Relaxed structures from a DFT study of these cases:
- the reaction Ru(EtCp)2 → C14H17Ru* + H* (by C-H scission; Ru(EtCp)2 = bis(ethylcyclopentadienyl)ruthenium) at a full inhibitor layer of (dimethylamino)dimethyl(3,3,3-trifluoropropyl)silane (bound by SiMe2(C2H4CF3)(NMe2) → SiC7H15NF3* + ½ H2; 1.9 per nm²) on bare Ru(0001)
- the reaction [C7H15F3NSi]* + Ru(EtCp)2 → EtCp* + [C7H15F3NSi]Ru(EtCp)* (Ru(EtCp)2 = bis(ethylcyclopentadienyl)ruthenium) at a full inhibitor layer of (dimethylamino)dimethyl(3,3,3-trifluoropropyl)silane (bound by SiMe2(C2H4CF3)(NMe2) → SiC7H15NF3* + ½ H2; 1.9 per nm²) on bare Ru(0001)
- bis(ethylcyclopentadienyl)ruthenium adsorbed on a full inhibitor layer of (dimethylamino)dimethyl(3,3,3-trifluoropropyl)silane (bound by SiMe2(C2H4CF3)(NMe2) → SiC7H15NF3* + ½ H2; 1.9 per nm²), less one molecule per cell, on bare Ru(0001)
- the reaction Ru(EtCp)2 → C14H17Ru* + H* (by C-H scission; Ru(EtCp)2 = bis(ethylcyclopentadienyl)ruthenium) at a full inhibitor layer of (dimethylamino)dimethyl(3,3,3-trifluoropropyl)silane (bound by SiMe2(C2H4CF3)(NMe2) → SiC7H15NF3* + ½ H2; 1.9 per nm²), less one molecule per cell, on bare Ru(0001)

They can include metastable forms and reference structures, such as a clean host or a free molecule. Learned potentials proposed many of the starting structures, and made any amorphous part.

A slab (C35F9H63N3Ru101Si3), relaxed in r2SCAN+rVV10 with the first 50 atoms held:
214
Lattice="13.485 0 0 -6.7425 11.6784 0 0 0 30" pbc="T T F"
Ru 0 1.557 6
Ru 2.697 1.557 6
Ru 5.394 1.557 6
Ru 8.091 1.557 6
Ru 10.788 1.557 6
Ru -1.349 3.893 6
Ru 1.348 3.893 6
Ru 4.045 3.893 6
Ru 6.742 3.893 6
Ru 9.439 3.893 6
Ru -2.697 6.229 6
Ru 0 6.229 6
Ru 2.697 6.229 6
Ru 5.394 6.229 6
Ru 8.091 6.229 6
Ru -4.046 8.564 6
Ru -1.349 8.564 6
Ru 1.348 8.564 6
Ru 4.045 8.564 6
Ru 6.742 8.564 6
Ru -5.394 10.9 6
Ru -2.697 10.9 6
Ru 0 10.9 6
Ru 2.697 10.9 6
Ru 5.394 10.9 6
Ru 1.348 0.779 8.126
Ru 4.045 0.779 8.126
Ru 6.742 0.779 8.126
Ru 9.439 0.779 8.126
Ru 12.136 0.779 8.126
Ru 0 3.114 8.126
Ru 2.697 3.114 8.126
Ru 5.394 3.114 8.126
Ru 8.091 3.114 8.126
Ru 10.788 3.114 8.126
Ru -1.349 5.45 8.126
Ru 1.348 5.45 8.126
Ru 4.045 5.45 8.126
Ru 6.742 5.45 8.126
Ru 9.439 5.45 8.126
Ru -2.697 7.786 8.126
Ru 0 7.786 8.126
Ru 2.697 7.786 8.126
Ru 5.394 7.786 8.126
Ru 8.091 7.786 8.126
Ru -4.046 10.121 8.126
Ru -1.349 10.121 8.126
Ru 1.348 10.121 8.126
Ru 4.045 10.121 8.126
Ru 6.742 10.121 8.126
Ru 2.695 1.553 10.22
Ru 5.391 1.555 10.245
Ru 8.086 1.552 10.247
Ru 10.787 1.565 10.243
Ru -1.348 3.885 10.246
Ru 9.46 3.892 10.205
Ru 0.002 6.238 10.245
Ru -4.049 8.557 10.237
Ru -1.351 8.564 10.248
Ru 4.039 8.566 10.249
Ru -5.4 10.896 10.248
Ru 0.001 1.563 10.256
Ru 1.343 3.879 10.259
Ru 4.035 3.882 10.256
Ru 6.742 3.904 10.258
Ru -2.72 6.214 10.268
Ru 2.698 6.241 10.252
Ru 5.391 6.235 10.263
Ru 8.104 6.218 10.271
Ru 1.357 8.575 10.258
Ru 6.748 8.561 10.259
Ru -2.698 10.901 10.257
Ru 0.001 10.895 10.258
Ru 2.69 10.889 10.252
Ru 5.396 10.905 10.261
Ru 1.359 0.765 12.288
Ru 4.06 0.783 12.284
Ru 6.712 0.798 12.287
Ru 9.456 0.755 12.276
Ru 12.118 0.784 12.296
Ru 2.723 3.144 12.323
Ru 5.413 3.113 12.294
Ru 8.08 3.093 12.317
Ru 4.064 5.42 12.303
Ru -1.34 5.482 12.289
Ru 1.316 5.464 12.259
Ru 6.691 5.463 12.311
Ru -2.672 7.764 12.289
Ru -0.039 7.769 12.274
Ru 5.393 7.795 12.289
Ru -4.041 10.144 12.282
Ru -1.381 10.134 12.286
Ru 4.076 10.144 12.299
Ru 6.72 10.152 12.283
Ru 0 3.11 12.409
Ru 10.806 3.081 12.351
Ru 2.695 7.778 12.363
Ru 8.086 7.833 12.392
Ru 1.32 10.137 12.386
Ru 9.42 5.463 12.538
C 9.525 3.79 13.771
H 8.489 3.206 14.04
C 3.048 3.883 14.308
H 1.683 0.626 14.531
H 2.948 4.966 14.506
C 2.591 7.613 14.508
H -1.041 10.252 14.533
N 8.226 8.038 14.579
H -4.304 9.933 14.602
H 7.039 0.5 14.688
N 0.107 3.186 14.717
H 4.026 3.585 14.715
H -1.378 4.698 14.714
Si 8.658 6.241 14.653
H -3.199 8.538 14.684
N 1.081 10.211 14.653
H 4.322 10.699 14.69
H 8.813 0.403 14.817
H 9.903 3.769 14.801
H 1.764 6.939 14.771
H -0.335 8.628 14.777
H -0.494 1.16 14.937
H 0.282 5.298 14.858
H 6.199 5.687 14.942
H 3.51 7.134 14.878
H 6.132 7.942 14.872
H 6.819 9.572 14.871
H 11.683 2.339 14.976
C -4.17 8.913 15.017
C -0.24 9.684 15.048
H 3.254 1.008 15.141
C 1.134 11.607 15.123
C -0.398 4.501 15.169
C 6.993 8.533 15.192
C -0.777 2.151 15.302
Si 1.81 2.964 15.335
H 6.844 3.415 15.33
C 2.19 1.121 15.381
Si 2.393 9.198 15.412
C 7.106 5.561 15.551
C 3.929 10.233 15.605
H -2.565 6.581 15.729
C -3.534 6.189 16.043
H 4.71 9.579 16.003
C 7.126 4.139 16.102
H -4.155 8.998 16.111
H -0.417 9.813 16.124
H 1.035 11.662 16.215
H -0.508 4.536 16.261
H 7.062 8.511 16.292
H 3.767 11.028 16.341
H 10.131 1.678 16.371
H -0.745 2.162 16.402
H 10.105 5.165 16.385
H 6.997 6.251 16.398
H -5.391 11.07 16.414
H 8.102 3.841 16.499
C 1.84 0.338 16.655
H 0.094 7.614 16.84
F -2.759 10.989 16.779
F 4.911 4.406 16.925
H -3.878 6.761 16.912
C 1.793 3.58 17.111
H 1.582 6.726 17.13
C 6.156 3.973 17.238
H 1.783 4.67 17.154
C 1.853 8.871 17.21
H 1.161 0.877 17.317
C 9.91 2.069 17.353
C 1.017 7.612 17.426
C -3.699 11.663 17.488
F 6.029 2.683 17.615
H 2.703 3.249 17.612
H -2.078 3.726 17.618
H 1.342 9.746 17.629
H 0.938 3.225 17.695
H 2.782 8.774 17.783
H 8.185 0.807 18.035
F 3.661 1.067 17.997
C 10.579 3.154 18.006
H 5.727 10.92 18.029
C 8.877 1.61 18.228
F 6.53 4.666 18.337
F -4.04 10.874 18.526
C 0.603 7.404 18.856
F -0.101 6.256 19.001
C 5.474 11.383 18.972
H 0.259 1.335 19.173
Ru 10.805 1.359 19.208
C 9.948 3.359 19.271
F -0.183 8.404 19.307
C 8.892 2.405 19.416
C 12.889 0.812 19.573
F 1.657 7.327 19.691
H 3.731 10.167 19.692
H 6.615 0.75 19.816
C 4.419 10.984 19.848
H 10.215 4.115 19.996
H 7.167 3.084 20.43
H -0.735 3.811 20.387
C 7.932 2.309 20.559
H 7.992 0.148 20.747
C 7.253 0.95 20.68
H 0.833 3.063 20.687
C 12.255 1.114 20.819
C 11.188 0.173 20.984
C -0.107 3.358 21.157
H 8.462 2.552 21.485
H 6.62 0.911 21.567
H 10.52 0.128 21.832
C -0.81 2.167 21.797
H 0.126 4.12 21.901
H 11.793 2.504 22.349
H -0.144 1.709 22.539

A slab (C35F9H63N3Ru101Si3), relaxed in r2SCAN+rVV10 with the first 50 atoms held:
214
Lattice="13.485 0 0 -6.7425 11.6784 0 0 0 30" pbc="T T F"
Ru 0 1.557 6
Ru 2.697 1.557 6
Ru 5.394 1.557 6
Ru 8.091 1.557 6
Ru 10.788 1.557 6
Ru -1.349 3.893 6
Ru 1.348 3.893 6
Ru 4.045 3.893 6
Ru 6.742 3.893 6
Ru 9.439 3.893 6
Ru -2.697 6.229 6
Ru 0 6.229 6
Ru 2.697 6.229 6
Ru 5.394 6.229 6
Ru 8.091 6.229 6
Ru -4.046 8.564 6
Ru -1.349 8.564 6
Ru 1.348 8.564 6
Ru 4.045 8.564 6
Ru 6.742 8.564 6
Ru -5.394 10.9 6
Ru -2.697 10.9 6
Ru 0 10.9 6
Ru 2.697 10.9 6
Ru 5.394 10.9 6
Ru 1.348 0.779 8.126
Ru 4.045 0.779 8.126
Ru 6.742 0.779 8.126
Ru 9.439 0.779 8.126
Ru 12.136 0.779 8.126
Ru 0 3.114 8.126
Ru 2.697 3.114 8.126
Ru 5.394 3.114 8.126
Ru 8.091 3.114 8.126
Ru 10.788 3.114 8.126
Ru -1.349 5.45 8.126
Ru 1.348 5.45 8.126
Ru 4.045 5.45 8.126
Ru 6.742 5.45 8.126
Ru 9.439 5.45 8.126
Ru -2.697 7.786 8.126
Ru 0 7.786 8.126
Ru 2.697 7.786 8.126
Ru 5.394 7.786 8.126
Ru 8.091 7.786 8.126
Ru -4.046 10.121 8.126
Ru -1.349 10.121 8.126
Ru 1.348 10.121 8.126
Ru 4.045 10.121 8.126
Ru 6.742 10.121 8.126
Ru 2.695 1.552 10.22
Ru 5.39 1.555 10.245
Ru 8.086 1.551 10.245
Ru 10.787 1.563 10.239
Ru -1.346 3.886 10.243
Ru 9.46 3.893 10.203
Ru 0.003 6.239 10.248
Ru -4.049 8.557 10.239
Ru -1.351 8.565 10.249
Ru -5.4 10.896 10.25
Ru 0.002 1.564 10.256
Ru 1.344 3.878 10.258
Ru 4.035 3.882 10.258
Ru 6.742 3.904 10.255
Ru -2.719 6.215 10.269
Ru 2.698 6.242 10.252
Ru 5.392 6.235 10.263
Ru 8.105 6.219 10.27
Ru 1.357 8.576 10.26
Ru 4.038 8.565 10.253
Ru 6.748 8.561 10.259
Ru -2.698 10.901 10.258
Ru 0 10.895 10.259
Ru 2.689 10.888 10.254
Ru 5.398 10.904 10.261
Ru 1.359 0.766 12.29
Ru 4.058 0.784 12.286
Ru 6.711 0.799 12.287
Ru 9.455 0.758 12.274
Ru 12.121 0.787 12.293
Ru 2.722 3.146 12.326
Ru 5.415 3.113 12.293
Ru 8.082 3.093 12.309
Ru 10.812 3.077 12.341
Ru 4.066 5.42 12.304
Ru -1.34 5.484 12.29
Ru 1.318 5.463 12.259
Ru 6.69 5.461 12.308
Ru -2.673 7.769 12.291
Ru -0.038 7.773 12.277
Ru 5.397 7.789 12.289
Ru -4.041 10.145 12.284
Ru -1.383 10.134 12.287
Ru 4.075 10.145 12.304
Ru 6.728 10.152 12.283
Ru -0.005 3.114 12.408
Ru 2.692 7.779 12.367
Ru 8.085 7.83 12.397
Ru 1.316 10.143 12.391
Ru 9.42 5.461 12.536
C 9.539 3.784 13.76
H 8.516 3.185 14.023
C 2.989 3.939 14.3
H 2.842 5.021 14.474
C 2.597 7.642 14.519
H 4.529 10.442 14.5
H 1.64 0.668 14.552
H -1.415 4.745 14.638
N 8.209 8.014 14.594
H -4.378 9.933 14.642
H -1.026 10.215 14.577
H 6.991 0.497 14.734
N 0.059 3.222 14.7
H 3.971 3.691 14.73
Si 8.673 6.227 14.659
H -3.231 8.575 14.705
N 1.096 10.236 14.669
H 8.768 0.461 14.807
H 9.924 3.759 14.787
H 1.763 6.986 14.805
H -0.274 8.614 14.81
H 0.239 5.334 14.884
H 3.514 7.153 14.881
H 6.112 7.875 14.871
H 6.775 9.515 14.891
H -0.528 1.195 14.966
H 11.635 2.361 14.992
H 6.225 5.652 15.02
C -4.212 8.916 15.046
C -0.461 4.535 15.142
C -0.205 9.672 15.083
C 1.116 11.634 15.145
H 3.205 1.053 15.176
H 6.887 3.378 15.206
C 6.961 8.478 15.203
C -0.818 2.192 15.306
Si 1.758 3.014 15.331
C 2.138 1.171 15.403
Si 2.444 9.249 15.39
C 4.004 10.264 15.455
C 7.153 5.497 15.586
H -2.56 6.671 15.718
H 3.836 11.247 15.9
C 7.21 4.035 16.021
C -3.491 6.192 16.027
H -4.199 8.987 16.141
H 4.709 9.727 16.098
H 7.791 0.009 16.242
H -0.641 4.548 16.226
H -0.369 9.793 16.162
H 8.212 3.716 16.322
H 10.244 5.167 16.308
H 7.023 8.447 16.303
H -0.778 2.24 16.402
H 7.077 6.127 16.481
H -5.448 11.131 16.454
C 1.772 0.408 16.685
H 9.569 1.484 16.866
H -3.856 6.694 16.931
H 0.327 7.593 16.901
F -2.851 11.026 16.862
F 5.04 4.105 16.989
C 1.732 3.674 17.088
H 1.659 4.763 17.092
C 6.323 3.728 17.193
C 1.976 9.002 17.223
H 1.078 0.954 17.327
H 1.862 6.842 17.311
C 2.97 0.082 17.533
F 6.302 2.402 17.455
C 1.225 7.705 17.515
C 10.26 1.797 17.635
H 2.663 3.407 17.591
H 1.403 9.862 17.589
H 0.902 3.294 17.692
H 2.908 9.008 17.799
F 3.611 1.182 17.972
H 4.806 11.662 17.961
H 9.624 3.908 18.07
C 11.305 1.006 18.216
C 10.297 3.085 18.255
F 6.728 4.344 18.326
F -4.122 11.043 18.621
C 0.769 7.583 18.942
C 11.994 1.8 19.192
C 11.361 3.086 19.208
F 0.126 6.414 19.157
F -0.084 8.57 19.289
H 0.611 1.509 19.383
H 7.014 1.084 19.521
Ru 9.887 1.564 19.758
H -1.851 3.918 19.84
F 1.797 7.632 19.816
C -0.294 1.383 19.992
H 1.849 10.625 19.984
H 13.121 0.312 20.203
C 7.823 1.033 20.234
H 4.704 10.293 20.227
C 1.923 11.584 20.475
H 3.523 9.213 20.968
C 8.245 2.089 21.095
H 7.814 3.077 21.144
H 0.089 3.219 21.086
C 4.347 9.897 21.18
C -0.115 2.166 21.287
C 9.617 0.253 21.489
H 5.149 9.317 21.637
C 9.348 1.609 21.866
H 0.723 1.772 21.863
H -1.017 2.11 21.898
C 3.904 11.031 22.096
H 4.767 11.632 22.395
H 9.891 2.171 22.612
H 3.496 10.607 23.022

A slab (C35F9H63N3Ru101Si3), relaxed in r2SCAN+rVV10 with the first 50 atoms held:
214
Lattice="13.485 0 0 -6.7425 11.6784 0 0 0 30" pbc="T T F"
Ru 0 1.557 6
Ru 2.697 1.557 6
Ru 5.394 1.557 6
Ru 8.091 1.557 6
Ru 10.788 1.557 6
Ru -1.349 3.893 6
Ru 1.348 3.893 6
Ru 4.045 3.893 6
Ru 6.742 3.893 6
Ru 9.439 3.893 6
Ru -2.697 6.229 6
Ru 0 6.229 6
Ru 2.697 6.229 6
Ru 5.394 6.229 6
Ru 8.091 6.229 6
Ru -4.046 8.564 6
Ru -1.349 8.564 6
Ru 1.348 8.564 6
Ru 4.045 8.564 6
Ru 6.742 8.564 6
Ru -5.394 10.9 6
Ru -2.697 10.9 6
Ru 0 10.9 6
Ru 2.697 10.9 6
Ru 5.394 10.9 6
Ru 1.348 0.779 8.126
Ru 4.045 0.779 8.126
Ru 6.742 0.779 8.126
Ru 9.439 0.779 8.126
Ru 12.136 0.779 8.126
Ru 0 3.114 8.126
Ru 2.697 3.114 8.126
Ru 5.394 3.114 8.126
Ru 8.091 3.114 8.126
Ru 10.788 3.114 8.126
Ru -1.349 5.45 8.126
Ru 1.348 5.45 8.126
Ru 4.045 5.45 8.126
Ru 6.742 5.45 8.126
Ru 9.439 5.45 8.126
Ru -2.697 7.786 8.126
Ru 0 7.786 8.126
Ru 2.697 7.786 8.126
Ru 5.394 7.786 8.126
Ru 8.091 7.786 8.126
Ru -4.046 10.121 8.126
Ru -1.349 10.121 8.126
Ru 1.348 10.121 8.126
Ru 4.045 10.121 8.126
Ru 6.742 10.121 8.126
Ru 2.697 1.551 10.219
Ru 5.39 1.557 10.247
Ru 8.086 1.55 10.246
Ru 10.784 1.565 10.238
Ru -1.345 3.889 10.247
Ru 9.46 3.894 10.201
Ru 0 6.237 10.25
Ru -4.047 8.556 10.238
Ru -5.399 10.897 10.246
Ru 0.004 1.563 10.253
Ru 1.344 3.876 10.252
Ru 4.045 3.882 10.26
Ru 6.739 3.905 10.253
Ru -2.716 6.213 10.269
Ru 2.697 6.242 10.25
Ru 5.393 6.234 10.259
Ru 8.106 6.219 10.273
Ru -1.349 8.564 10.253
Ru 1.357 8.572 10.26
Ru 4.036 8.562 10.259
Ru 6.75 8.561 10.258
Ru -2.697 10.901 10.261
Ru 0 10.894 10.258
Ru 2.69 10.89 10.25
Ru 5.398 10.903 10.258
Ru 1.36 0.759 12.281
Ru 4.046 0.792 12.292
Ru 6.708 0.797 12.289
Ru 9.452 0.761 12.271
Ru 12.122 0.792 12.284
Ru 2.706 3.15 12.328
Ru 5.416 3.103 12.299
Ru 8.075 3.098 12.303
Ru 10.807 3.078 12.347
Ru 1.348 5.433 12.282
Ru 4.064 5.419 12.309
Ru -1.336 5.483 12.297
Ru 6.688 5.461 12.311
Ru -2.667 7.762 12.292
Ru -0.034 7.765 12.28
Ru 5.401 7.791 12.288
Ru -1.38 10.126 12.285
Ru 4.077 10.145 12.299
Ru -4.042 10.152 12.288
Ru 6.732 10.155 12.279
Ru -0.015 3.088 12.406
Ru 2.703 7.799 12.376
Ru 8.091 7.836 12.396
Ru 1.32 10.145 12.385
Ru 9.424 5.461 12.536
C 9.519 3.779 13.757
H 8.486 3.167 14.005
C 2.561 4.419 14.066
H 1.762 5.233 14.176
H 4.563 10.617 14.443
H 3.473 4.896 14.486
C 2.729 7.779 14.539
H 6.838 0.446 14.622
H 2.786 1.014 14.638
N 8.218 8.051 14.589
H -4.376 9.974 14.617
H -1.019 10.053 14.566
N 0.08 3.081 14.728
Si 8.697 6.265 14.655
H -3.224 8.619 14.719
N 1.093 10.256 14.651
H 8.606 0.55 14.836
H 9.849 3.753 14.804
H -1.699 4.204 14.795
H -0.132 8.519 14.777
H -0.05 0.968 14.86
H 6.269 5.664 14.933
H 1.929 7.103 14.863
H 3.671 7.323 14.878
H 6.118 7.915 14.866
H 6.785 9.556 14.875
H 11.888 1.823 14.966
H -0.241 5.176 14.958
C -4.211 8.961 15.038
C -0.152 9.577 15.061
C 0.973 11.655 15.104
C -0.706 4.228 15.243
C 6.968 8.519 15.194
C -0.544 1.854 15.268
Si 1.807 3.228 15.293
H 7.117 3.404 15.257
Si 2.516 9.389 15.383
C 4.028 10.481 15.4
C 2.703 1.597 15.564
C 7.166 5.552 15.56
H -2.51 6.634 15.692
H 3.725 1.939 15.781
H 3.82 11.487 15.774
C -3.471 6.236 16.026
C 7.206 4.122 16.079
H -4.216 9.051 16.131
H -0.323 9.671 16.142
H 4.744 10.017 16.087
H 7.548 0.039 16.188
H -0.802 4.188 16.333
H 7.029 8.5 16.293
H -5.238 11.629 16.31
H -0.495 1.833 16.367
F 4.862 4.12 16.403
H 10.19 5.214 16.369
H 7.024 6.224 16.417
F -2.586 11.027 16.513
H 8.115 3.89 16.643
C 2.202 0.697 16.697
H -3.804 6.812 16.896
C 6.054 3.822 16.991
C 1.716 3.984 17.012
H 1.405 5.029 16.986
H 0.609 7.575 16.977
H 10.442 3.24 17.134
C 2.081 9.177 17.228
F 6.002 2.52 17.32
C -3.431 11.627 17.385
H 1.684 1.243 17.49
H 2.698 3.937 17.487
H 2.202 7.024 17.476
H 1.409 9.98 17.545
H 9.392 0.29 17.607
C 1.473 7.828 17.599
H 1.011 3.459 17.665
H 2.998 9.326 17.809
H 11.467 2.098 17.964
C 10.705 2.865 18.134
F 6.089 4.524 18.142
H 6.693 11.042 18.082
H 4.953 11.392 18.141
F 4.063 0.75 18.158
F -3.917 10.649 18.187
C 8.968 0.939 18.358
H -1.293 4.405 18.521
C 9.505 2.21 18.744
C 5.797 10.988 18.704
H 5.595 9.93 18.892
C -2.201 3.998 18.97
C 0.989 7.771 19.022
C 7.801 0.676 19.141
H 10.575 4.821 19.07
H 0.428 11.479 19.087
F 0.452 6.565 19.315
F 0.034 8.693 19.27
H -0.502 1.12 19.793
C 8.652 2.729 19.772
F 1.98 7.985 19.911
C 12.726 0.077 20.007
C 7.609 1.786 20.016
H -1.954 3.643 19.973
H 8.777 3.673 20.281
Ru 9.537 0.846 20.446
H 3.777 9.778 20.422
H 6.839 11.338 20.552
H 6.809 1.897 20.731
C 11.523 0.053 20.899
C 3.809 10.683 21.009
C 11.176 1.048 21.868
H 11.72 1.965 22.045
C 2.878 11.031 22.034
H 2.031 10.439 22.344
C 10.007 0.618 22.567
H 9.506 1.155 23.357

A slab (C35F9H63N3Ru101Si3), relaxed in r2SCAN+rVV10 with the first 50 atoms held:
214
Lattice="13.485 0 0 -6.7425 11.6784 0 0 0 30" pbc="T T F"
Ru 0 1.557 6
Ru 2.697 1.557 6
Ru 5.394 1.557 6
Ru 8.091 1.557 6
Ru 10.788 1.557 6
Ru -1.349 3.893 6
Ru 1.348 3.893 6
Ru 4.045 3.893 6
Ru 6.742 3.893 6
Ru 9.439 3.893 6
Ru -2.697 6.229 6
Ru 0 6.229 6
Ru 2.697 6.229 6
Ru 5.394 6.229 6
Ru 8.091 6.229 6
Ru -4.046 8.564 6
Ru -1.349 8.564 6
Ru 1.348 8.564 6
Ru 4.045 8.564 6
Ru 6.742 8.564 6
Ru -5.394 10.9 6
Ru -2.697 10.9 6
Ru 0 10.9 6
Ru 2.697 10.9 6
Ru 5.394 10.9 6
Ru 1.348 0.779 8.126
Ru 4.045 0.779 8.126
Ru 6.742 0.779 8.126
Ru 9.439 0.779 8.126
Ru 12.136 0.779 8.126
Ru 0 3.114 8.126
Ru 2.697 3.114 8.126
Ru 5.394 3.114 8.126
Ru 8.091 3.114 8.126
Ru 10.788 3.114 8.126
Ru -1.349 5.45 8.126
Ru 1.348 5.45 8.126
Ru 4.045 5.45 8.126
Ru 6.742 5.45 8.126
Ru 9.439 5.45 8.126
Ru -2.697 7.786 8.126
Ru 0 7.786 8.126
Ru 2.697 7.786 8.126
Ru 5.394 7.786 8.126
Ru 8.091 7.786 8.126
Ru -4.046 10.121 8.126
Ru -1.349 10.121 8.126
Ru 1.348 10.121 8.126
Ru 4.045 10.121 8.126
Ru 6.742 10.121 8.126
Ru -0.005 1.56 10.238
Ru 2.704 1.562 10.248
Ru 5.393 1.553 10.221
Ru 8.094 1.554 10.239
Ru 4.035 3.88 10.249
Ru 9.448 3.896 10.2
Ru -2.717 6.215 10.245
Ru -0.006 6.221 10.241
Ru 2.691 6.24 10.242
Ru 5.39 6.244 10.24
Ru -4.046 8.558 10.247
Ru -1.354 8.569 10.242
Ru 1.356 8.583 10.248
Ru 4.045 8.564 10.229
Ru -5.398 10.899 10.234
Ru 10.788 1.586 10.274
Ru -1.369 3.888 10.254
Ru 1.36 3.879 10.276
Ru 6.746 3.884 10.256
Ru 8.101 6.23 10.286
Ru 6.753 8.565 10.262
Ru -2.698 10.901 10.259
Ru 0.005 10.891 10.262
Ru 2.692 10.892 10.259
Ru 5.393 10.898 10.261
Ru 9.423 0.75 12.282
Ru 12.136 0.742 12.322
Ru 1.349 0.771 12.273
Ru 4.079 0.769 12.276
Ru 6.721 0.801 12.276
Ru 0.03 3.094 12.307
Ru 8.094 3.084 12.335
Ru 5.381 3.161 12.331
Ru -1.346 5.469 12.307
Ru 1.347 5.457 12.282
Ru 4.066 5.459 12.291
Ru 6.697 5.457 12.295
Ru -0.007 7.748 12.283
Ru -2.663 7.778 12.282
Ru 2.649 7.78 12.333
Ru 5.375 7.817 12.282
Ru -4.034 10.144 12.281
Ru -1.375 10.138 12.288
Ru 4.054 10.099 12.282
Ru 6.724 10.128 12.277
Ru 2.692 3.061 12.399
Ru 8.107 7.851 12.403
Ru 1.336 10.158 12.403
Ru 9.417 5.507 12.497
Ru 10.842 3.022 12.65
H -1.204 4 13.384
C 9.382 3.936 13.76
H 8.274 3.301 14.021
C 5.167 4.521 14.018
H 4.386 5.384 14.145
C 1.426 7.295 14.07
H 0.295 7.491 14.18
H 12.06 0.281 14.347
H 6.099 4.992 14.41
H 1.51 6.277 14.489
H 1.632 1.1 14.628
N 8.263 8.081 14.632
C 11.087 2.22 14.687
Si 9.108 6.447 14.666
H -3.432 9.22 14.711
H 4.318 9.458 14.734
N 1.184 10.093 14.713
H -0.744 10.952 14.713
H 3.361 0.775 14.788
N 2.826 2.839 14.758
H 9.607 3.982 14.821
H -0.739 9.195 14.841
H -4.937 10.158 14.823
H 8.044 0.506 14.937
H -0.351 1.572 14.901
H 0.784 3.377 14.868
H 6.286 7.379 14.86
H 6.474 9.136 14.897
C 12.126 1.179 15.036
H 10.099 1.853 14.978
H -2.08 7.42 14.976
H 2.864 11.347 14.978
C 2.558 1.434 15.125
C -4.443 9.223 15.128
H 5.447 1.159 15.161
H 1.911 4.695 15.174
C 6.924 8.191 15.216
C -0.221 10.1 15.165
H 11.294 3.108 15.296
Si 4.452 3.418 15.342
C 1.732 3.638 15.349
Si 2.022 8.589 15.272
C 1.822 11.287 15.291
H 6.596 2.414 15.361
H -2.172 5.775 15.54
C -2.718 6.725 15.53
C 3.821 8.93 15.556
H 4.33 7.97 15.674
C 5.655 2.034 15.781
H 7.103 5.498 15.986
H 2.412 1.323 16.207
C 8.164 5.673 16.172
H -4.375 9.206 16.226
H 6.954 8.18 16.315
H -0.285 10.187 16.257
C 12.014 0.595 16.415
H 1.651 3.46 16.423
H 1.783 11.256 16.39
H 8.397 3.518 16.469
H 3.959 9.502 16.48
H 3.591 5.382 16.61
H -2.833 7.075 16.562
H -6.245 11.225 16.621
H 0.201 6.434 16.773
H -0.695 7.939 16.781
H 9.84 4.434 16.885
C 4.181 4.495 16.856
C 8.745 4.46 16.902
H 8.198 6.519 16.871
C 1.455 8.19 17.04
C 6.27 11.451 17.039
H 9.977 1.185 17.143
F -2.292 11.433 17.115
C 5.925 1.622 17.231
H 5.152 4.846 17.214
C 0.154 7.426 17.232
C 10.886 0.626 17.3
H 6.835 1.016 17.282
H -0.327 4.161 17.391
H 2.278 7.623 17.492
H 1.422 9.133 17.601
H 3.691 3.989 17.69
C 4.854 0.794 17.882
H 6.083 2.483 17.883
F 3.738 1.515 18.156
H 1.766 2.659 18.275
C -0.298 3.552 18.283
C 5.754 10.962 18.277
Ru 12.582 1.459 18.36
C 8.373 4.426 18.361
C 4.434 11.49 18.44
F 7.042 4.574 18.567
C 0.8 2.761 18.741
C -0.205 7.226 18.68
F -1.372 6.558 18.811
F 8.719 3.252 18.934
F 5.272 0.279 19.05
H 6.268 10.315 18.971
F 8.979 5.403 19.062
C -1.361 3.408 19.224
H 11.165 3.896 19.18
F -0.36 8.405 19.322
H 3.779 11.314 19.28
F 0.73 6.531 19.354
C 0.424 2.117 19.962
H 1.93 0.635 20.164
C -0.915 2.529 20.256
C 1.313 1.267 20.809
H 11.992 2.216 21.113
H 2.86 2.759 21.113
H 0.699 0.596 21.417
C 2.216 2.111 21.711
H 2.854 1.476 22.328
H 1.624 2.748 22.371
